First-principles data

LDA gives C4Ti3V (I4/mmm) a formation energy of -0.82 eV per atom.

rev-vdW-DF2 gives Ge3RhSr (I4mm) (remark: doubtful: it includes the strain energy of another functional's geometry) a formation energy of -0.50 eV per atom.

HSE06 predicts that ZrSi2Ge (I4/mmm) (remark: doubtful: it includes the strain energy of another functional's geometry) has a formation energy of -0.14 eV per atom.

WC gives CuGeTe (Pmn2_1) a formation energy of 0.04 eV per atom.

HSE06 predicts that WV2C2 (R-3m) has a formation energy of -0.33 eV per atom.

r2SCAN+D3(BJ) gives Cu3Ti (Fm-3m) a formation energy of -0.08 eV per atom.

MACE-MPA-0 (machine-learned potential) predicts that ordered Mg0.8Zn0.2Se (R-3m) has a formation energy of -1.08 eV per atom.

PET-MAD-S 1.6+D3(BJ) (machine-learned potential) predicts that Br2CsFGe (P2_1/m) has a formation energy of -1.81 eV per atom.